Simulation summary

BN(C(CH3)(NCH3))(CH3) adsorbed on Ru(0001)
functional: rev-vdW-DF2
nearest surface Ru distance from adsorbate B: 2.06 Å
nearest surface Ru distance from adsorbate N: 2.13 Å
B–N bond length in the adsorbate: 1.46 Å
longest N-C bond length in the adsorbate: 1.46 Å
C–C bond length in the adsorbate: 1.50 Å